First-principles data

Formula; Symmetry; Case; Functional; Remark; Result
HNEtMe adsorbed on α-cristobalite SiO2(101) with 2.4 OSiMe3 and 2.4 OH per nm²; -; molecular adsorbate, areal density 0.61 nm⁻²; RPBE-D3//r2SCAN+rVV10; "not checked against measurements; distant slab atoms move, so it may depend on the cell's size; one of several forms of this termination"; binding energy to the surface (negative if bound) -0.71 eV
reaction Sc(N(CH3)2)2* + H* → Sc(N(CH3)2)* + HN(CH3)2* on Al/Sc-terminated Al3Sc(111); -; -; rev-vdW-DF2; this method puts whole depositions too far uphill; ΔE_rxn (species adsorbed separately) 0.70 eV
oxidation of the Ge–H bond in the Ge cluster model GeH(GeH3)2-H by H2O2 in aqueous solution; -; no further explicit waters, etchant at 1 mol/L, one-step oxidation; B3LYP-D4/C-PCM; "this method missed its lab check; a closed shell was kept, though an open one is lower; B3LYP-D4 and ωB97M-V disagree, so the saddle may be misplaced; ωB97M-V's barriers for Ge and SiGe are far above those from measured etch rates"; increase in Gibbs energy at 25 °C across the pair of points setting the barrier in ωB97M-V 109.0 kJ/mol
Br adsorbed on clean RuAl(110), coverage 16.0 nm⁻²; -; 1.00 nm² surface cell; r2SCAN+rVV10; "a rebuilt layer, which a real surface needn't reach; r2SCAN+rVV10's magnetism here may be an artefact; this method missed its lab check on level shifts"; "work function 6.98 eV; shift in work function (ΔΦ) caused by the surface modification 2.15 eV"
CaPdPb; P-62m; structure optimized with r2SCAN; DFT (PBEsol); -; "ρ₀λ product along a (constant mean free path approximation) 21.3 ×10⁻¹⁶ Ω m²; (ρ₀λ)_c, constant mean free path 18.1 ×10⁻¹⁶ Ω m²; ρ×λ figure of merit (constant mean free path, from the isotropic average of the conductivity tensor) 20.2 ×10⁻¹⁶ Ω m²"
amorphous Ta2O5 sandwiched between TiN(001) electrodes with 5.2 additional O atoms/nm²; -; "O atom (bonded to 2 Ta at 1.86 to 1.92 Å with an angle of 154°; 4.0 Å into the amorphous Ta2O5 from the electrode's outer plane) in a stack"; PBEsol ΔSCF on r2SCAN geometries; "atoms' shifts narrowly missed their lab check; one small model of the interface; the oxide's binding energies are probably too high"; XPS binding energy of O 1s with respect to the Fermi level, calibrated to a single experimental line 530.48 eV
amorphous InGaZnO4; -; O atom (of those within 4 Å) whose 1s level changes most at interstitial H (charge -1); HSE06 ΔSCF on r2SCAN geometries; "not checked against measurements; a learned potential made the glass; without the cell's charged background, about 0.2 eV higher per unit of positive charge; some sites aren't minima in HSE06; some sites include a lasting rearrangement of the glass; most sites probably have a lower form"; "O 1s BE shift vs. the defect-free film's O mean (average of the 5 sites with 2 In, 1 Ga, and 1 Zn nearest neighbors) -0.37 eV; O 1s BE shift vs. the defect-free film's O mean (average of the 3 sites with 3 In as bonded neighbors) -0.90 eV; O 1s core-level binding energy shift relative to the O average in the defect-free film, averaged over the 3 sites bonded to 1 In and 2 Ga 0.45 eV; O 1s BE shift vs. the defect-free film's O mean (average of the 4 sites with 1 In, 1 Ga, and 1 Zn nearest neighbors) -0.42 eV; O 1s BE shift vs. the defect-free film's O mean (average of the 16 sites with 1 In, 1 Ga, and 2 Zn nearest neighbors) -0.05 eV"
gaseous WO2(OEt)2; -; name: diethoxodioxotungsten; ωB97M-V//ωB97X-D3(BJ); -; "O 2p character of the orbital vacated on vertical ionization 98 %; root-mean-square orbital radius r_rms of the electron removed by vertical ionization 1.6 angstrom"
SiO2 on strained Si0.75Ge0.25(001), lattice-matched in-plane to Si; -; Si dangling bond (backed by two Si and one Ge, a model of the Pb1 centre) near the interface, 1.0 Å into the Si0.75Ge0.25 from interface 1, total charge 0, reaction: Si• + H2 → Si-H + H; r2SCAN+rVV10; "one path at one site in one model; the same calculation in HSE06 missed its lab check"; "forward reaction barrier 1.22 eV; back-reaction barrier, E_b,rev 0.09 eV; ΔE_rxn 1.13 eV"
gaseous ZnEt(nPr); -; name: ethyl(propyl)zinc; ωB97M-V without VV10//ωB97X-D3(BJ); -; dipole moment 0.27 D
alpha-GaN; -; O_{i} center, ground-state structure at each charge state q; DD-r2SCAN; not checked against measurements; "relaxation volume in charge state 0 10.3 Å^3; rate of change of formation energy with (001) in-plane biaxial tensile strain at charge 0 -112 meV/%; rate of change of the formation energy with uniaxial-stress tensile strain along [100], q = 0, lowest value over orientations -57 meV/%; maximum ∂E_form/∂ε over orientations, uniaxial tension along [100] with lateral relaxation, charge state 0 0 meV/%"
aqueous Si–N bond cleavage by HF2⁻ at a SiH-NH corner site of the Si4(NH)6 cage model of silicon nitride (other corners H-terminated); -; 1 M etchant, 3 more waters treated explicitly, associative channel; LC-ωPBE-D3(BJ)/SMD//B3LYP-D4; "this method missed its lab check; ωB97M-V's Si-N barriers are far below those from measured etch rates"; "Gibbs free energy barrier at 25 °C (largest rise from the reactants or any preceding minimum) 31.3 kJ/mol; log10 of the Eyring rate constant per bond (s⁻¹) at 25 °C and 1 M etchant 7.3"
gaseous RhCp(CO)(OH2); -; name: aqua(carbonyl)(cyclopentadienyl)rhodium; binary-encounter-Bethe (BEB) theory on Hartree-Fock orbitals with an ωB97M-V threshold; "not checked against measurements; Hartree-Fock's electronic state may differ from DFT's"; "electron collisional ionisation rate coefficient in a Maxwellian plasma with kT_e = 2 eV 1.4e-15 m³/s; electron collisional ionisation rate coefficient in a Maxwellian plasma with kT_e = 3 eV 7.4e-15 m³/s; electron collisional ionisation rate coefficient in a Maxwellian plasma with kT_e = 5 eV 3.5e-14 m³/s; electron collisional ionisation rate coefficient in a Maxwellian plasma with kT_e = 10 eV 1.6e-13 m³/s"
freestanding (10-10)-oriented film of wurtzite AlN (P63mc, 6 cation layers thick); -; 2×1 slab, coverage of 1 H2O per 31 Å² on each face; one-shot HSE06 on r2SCAN+rVV10 orbitals and geometries; "this method missed its lab check; sensitive to the arrangement of H; the k-mesh can miss a band edge"; IP (bulk VBM, average of both sides) 5.31 eV
atomic F adsorbed on bare Ti(0001); -; coverage 0.84 per nm²; r2SCAN+rVV10; "this method missed its lab check; the slab's magnetism is unchecked; the slab's magnetism is probably much exaggerated"; "binding energy to the surface (negative if bound) -6.58 eV; E_ads (vs. ½ F2) -5.72 eV"
amorphous ZrO2; -; one Ar atom, at one cell's bottleneck, in a ring of 5 Zr and 5 O atoms, centred 1.75 Å from the nearest atom of the undisturbed glass, closest contact Ar to O 2.45 Å, at the transition state; r2SCAN+rVV10; "a learned potential made the glass; bonds of the glass change; a lower path may be missing"; "Bader atomic charge Q(Ar) -0.05 e; Δr_max of the host atoms 1.67 angstrom; deformation energy of the glass 2.55 eV"
dissociation of GeF3(OH) into GeF2(OH) and F in the gas phase; -; -; ωB97M-V//ωB97X-D3(BJ); not checked against measurements; 0 K bond dissociation energy 5.28 eV
amorphous Ga2O3; -; O atom (bonded to 3 Ga at 1.83 to 1.90 Å) (the higher in coupling of 2 such), defect-free, quenched sample 4; HSE06 on r2SCAN geometries; "such values missed their lab check; a learned potential made the glass"; ¹⁷O QCC (C_Q) 5.43 MHz
thermal Mo ALD on Mo(110) with molybdocene dihydride pulsed first and O2 second; -; doses: 10 Pa for 2 s then 100 Pa for 10 s, with 5 s purges; a mean-field microkinetic model on rev-vdW-DF2 (worse than guessing on published processes); "this model missed its lab check; the model has no sink for the precursor's carbon, so any that stays limits growth; saturation is unsure, as dense layers rebuild the surface; self-limited growth"; net Mo loading per cycle at T = 400 °C 1.5 atoms/nm²
wet-etch step in which aqueous HF cleaves the Ge-H bond of SiGe (modeled as the cluster Ge(SiH3)2F-H); -; 3 additional explicit waters, etchant concentration 1 mol/L, direct mechanism with no adduct formation, alternative to the lowest-energy path located; PBE0-D3(BJ)/SMD//B3LYP-D4; "this method missed its lab check; ωB97M-V's barriers for Ge and SiGe are far above those from measured etch rates"; Gibbs free energy barrier at 25 °C (largest rise from the reactants or any preceding minimum) 117.5 kJ/mol
gaseous SnHEt3; -; name: triethylhydridotin; PBE0-D3(BJ)//ωB97X-D3(BJ); not checked against measurements; "vertical ionization potential 8.79 eV; adiabatic ionization energy 8.03 eV"
pre-reaction complex of the gas-phase reaction MoO2Br2 + Si(OH)(OSiH3)3 → MoO2(OH)Br + SiBr(OSiH3)3; -; "singlet; second reactant: a molecular model of a lone silanol; surface modeled: silica"; ωB97M-V//ωB97X-D3(BJ); not checked against measurements; relative enthalpy ΔH at 298 K (isolated reactants taken as zero) -45.6 kJ/mol
B-doped wurtzite AlN with B on 4.17% of cation sites; -; (0001) monodomain film, in-plane biaxial strain +3%, a single quasi-random Al46B2N48 configuration; r2SCAN+rVV10; not checked against measurements; "piezoelectric coefficient e33 2.13 C m⁻²; piezoelectric coefficient e31 -0.41 C m⁻²; piezoelectric coefficient e15 -0.03 C m⁻²; e31,f piezoelectric coefficient of a substrate-clamped film -1.18 C m⁻²"
wurtzite AlN with Ga on 8.33% of the cation sites; -; stress-free, one quasi-random Al44Ga4N48 cell; DFT-LDA; the same calculation in r2SCAN+rVV10 missed its lab check; thickness-extensional coupling factor squared, k_t² 6.9 %